formula  symmetry  system  functional  result  expt.
HfTe2  P63mc, No. 186  2D form, thickness of 2 layers  vdW-DF-C09  work function 4.85 eV  -
AlN(001) surface  Fm-3m, No. 225  10.1 Å slab  HSE06@PBE  ionization potential 5.61 eV  AlN (P63mc): ionisation energy 9.5 eV (air-exposed epitaxial film, unchanged after sputter and anneal, synchrotron ARUPS)